- amorphous In$_{2}$O$_{3}$, O atom (bonded to 4 In; 2.68 Å from the defect) at an O vacancy (charge +2; the missing O was bonded to 4 In; nearest metals In at 2.4 Å, In at 2.4 Å, In at 2.4 Å, In at 2.5 Å and In at 3.1 Å): r2SCAN (remark: not checked against measurements; a learned potential made the glass; without the cell's charged background, about 0.2 eV higher per unit of positive charge; with the core hole its sign may differ) initial-state contribution to the O 1s binding energy shift from the average over O atoms in the defect-free film 0.23 eV, initial-state O 1s core-level shift (CLS) from the same atom's binding energy in the pristine structure 0.22 eV
- gaseous Mo(NtBu)H, name: (tert-butylimido)hydridomolybdenum: binary-encounter-Bethe (BEB) theory on G0W0 levels//ωB97X-D3(BJ) (remark: not checked against measurements) σ$_{ion}$ (total, electron impact, 50 eV) 19.8 Å², σ$_{ion}$ (total, electron impact, 70 eV) 20.6 Å², σ$_{ion}$ (total, electron impact, 100 eV) 19.9 Å², σ$_{ion}$ (total, electron impact, 200 eV) 15.6 Å², σ$_{ion}$ (total, electron impact, 500 eV) 9.10 Å², σ$_{ion}$ (total, electron impact, 1000 eV) 5.50 Å²
- hydroxylated α-Al$_{2}$O$_{3}$(0001) slab bearing 15.3 bridging OH per square nanometer of surface, gain peak (mostly the bend of OH bonded to two Al and Ti; the higher in wavenumber of 2 such) in the infrared difference spectrum (after less before, reacting groups only, field normal to the surface, 20 cm-1 line width) of the step O-SiMe3* + TiCl4 → O-TiCl3* + SiMe3Cl (earlier: SiMe3(NMe2) binds at O-H and loses NMe2 as HNMe2), 1.4 nm² per periodic cell: r²SCAN+rVV10 (remark: such values missed their lab check in r2SCAN+rVV10; the product may have lower forms) ω$_{harm}$ 1140 cm⁻¹
- the gas-phase ligand exchange Cu(iPr-amd) + Al(N(CH3)2)3 → Cu(N(CH3)2) + Al(N(CH3)2)2(iPr-amd), iPr-amd: N,N'-diisopropylacetamidinate: ωB97X-D3(BJ) distance between the Cu and N atoms of the reacting bond in the first reactant 2.02 Å, MBO(Cu–N) for the reacting bond in the first reactant 0.97, q$_{Hirshfeld}$(Cu) in the first reactant 0.36 e, separation between the Al and N atoms of the second reactant's reacting bond 1.78 Å, Mayer bond order (MBO) of the reactive Al–N bond in the second reactant 1.11, Hirshfeld (stockholder) charge of aluminum in the second reactant 0.58 e